Q: What does r2SCAN+rVV10 give for the reaction [C6H5S]* + MoO2Cl2 → Cl* + [C6H5S]MoO2Cl at a full inhibitor layer of benzenethiol (bound by PhSH + NH2* → C6H5S* + NH3; 3.4 per nm²), less one molecule per cell, on amorphous Si3N4 with 4.3 NH2 and 4.3 NH per nm² (1.16 nm² cell) (remark: one patch of a glass that a learned potential made; the slab has a lower form)?
A: The transition-state Bader charge of the reacting Si atom is 2.92 e, the transition-state Bader charge of the reacting S atom is -0.36 e, the transition-state Bader charge of the reacting Mo atom is 2.44 e and the transition-state Bader charge of the reacting Cl atom is -0.68 e.

Task: estimate the RPBE//rev-vdW-DF2 result for the surface reaction Si₂H₆(ads) + F(ads) → SiH₃SiH₂(ads) + HF(ads) on Mo(111) (remark: not checked against measurements).
Answer: surface reaction energy ΔE, each adsorbate in its own cell -0.07 eV

Task: estimate the rev-vdW-DF2 result for the reaction CH3* + O* → CH2* + OH* on Co(0001).
Answer: transition-state C–H bond length for the bond being broken 1.48 Å, H–O distance in the transition state, forming bond 1.24 Å, modulus of the imaginary harmonic frequency of the transition structure on a rigid slab 1541 cm^-1, transition-state net Bader charge of the adsorbate -1.16 e and zero-point energy correction to the forward activation energy -0.14 eV

Task: estimate the PBEsol + Landauer transport result for Co solute at the Σ9 (114)[11̄0] STGB in bcc W (substitutional solute on the W site, 1.17 atoms nm⁻²) (remark: the same calculation in r2SCAN missed its lab check on pure metals' clean boundaries; the functionals differ widely on the added resistance; what a magnetic solute adds depends strongly on the functional; the functionals differ on the solute's moment; may not be converged; its magnetic state is unsure).
Answer: ΔRA relative to the clean boundary 0.080 fΩ m², resistance-area product 1.31 fΩ m², mean reflection coefficient for electrons 55.5 % and area-normalised Landauer conductance, G/A 0.4242 ×10¹⁵ S/m²

Task: estimate the RPBE result for the Σ67 (972)[-111] symmetric tilt grain boundary in fcc Ir (remark: the same calculation in r2SCAN missed its lab check).
Answer: interfacial energy of the grain boundary 1.749 J/m^2

Task: estimate the HSE06 ΔSCF on r2SCAN+rVV10 geometries result for a C atom (bonded to 2 H and 2 C; the higher in binding energy of 2 such; one of 2 alike) of gaseous hexane (one molecule in free space).
Answer: C 1s photoelectron peak position on a vacuum-referenced binding-energy scale calibrated with one experimental line 290.43 eV and C 1s binding energy shift relative to C bonded to 4 H in gas-phase CH₄ -0.41 eV

Q: What does HSE06 on r2SCAN geometries give for a Zn atom (bonded to 4 O; to 5 O without the defect; 2.39 Å from the defect) at an O vacancy (charge +2; the missing O was bonded to 1 Ga and 3 Zn; nearest metals Zn at 2.1 Å, Zn at 2.4 Å, Ga at 2.5 Å, Ga at 2.9 Å and Zn at 3.2 Å) in amorphous In-Ga-Zn oxide (In:Ga:Zn = 1:3:6) (remark: such values missed their lab check; a learned potential made the glass; the structure isn't a minimum in HSE06; includes a lasting rearrangement of the glass)?
A: The nuclear quadrupole coupling constant C_Q of ⁶⁷Zn is 10.3 MHz.

Task: estimate the LAK + Landauer transport result for the hcp Ru(10-10) / 6.9 C atoms per nm² / hcp Ru(10-10) junction (listed from the bottom up, close-packed rows parallel) (remark: the same calculation in r2SCAN missed its lab check on sharp joins of pure metals; an idealized interface).
Answer: resistance-area product 0.749 fΩ m², mean reflection coefficient for electrons 51.5 % and area-normalised Landauer conductance, G/A 0.6875 ×10¹⁵ S/m²

Q: What does DD-RSH-CAM give for the point defect Cu_Al in alpha-aluminium fluoride (remark: this method missed its lab check on levels)?
A: The PL band width W(300 K) for electron capture by the 0 state is 1.01 eV.

Task: estimate the optB88-vdW//r2SCAN+rVV10 result for the reaction Ru(cymene)(chd) → Ru(cymene)* + chd (with further changes of bonds; Ru(cymene)(chd) = (1,3-cyclohexadiene)(p-cymene)ruthenium) on amorphous SiO₂ surface with an OH density of 4.1 nm⁻² (1.45 nm² surface unit cell) (remark: r2SCAN+rVV10 missed its lab check on barriers; a lower path may exist; one patch of a glass that a learned potential made; other bonds change too; the products lie above the transition state; the saddle may be that of another motion; the slab has a lower form).
Answer: ΔE‡ (from the adsorbed state) 1.64 eV and E_TS relative to the separated reactants 0.08 eV

Q: What does rev-vdW-DF2 give for Si/Ti-terminated Ti₅Si₃(0001) with adsorbed O₂ (remark: this method missed its lab check on binding energies; the program warned about an electronic state; some starts fell apart, so it may be short-lived)?
A: The ΔG_ads (harmonic approximation, 200 °C, 10 Pa) is -1.21 eV, the ΔG_ads (harmonic approximation, 300 °C, 10 Pa) is -0.96 eV and the ΔG_ads (harmonic approximation, 400 °C, 10 Pa) is -0.72 eV.

Q: What does HSE06//r2SCAN+rVV10 give for fluorinated α-Al2O3(0001), with 15.3 bridging F per nm², after replacing 1.5 O per nm² by 2 F each (1.37 nm² cell) (remark: a rebuilt layer, which a real surface needn't reach)?
A: The vacuum-referenced valence-band maximum (VBM) of the slab is -10.35 eV and the conduction band edge position of the slab vs. vacuum is -2.46 eV.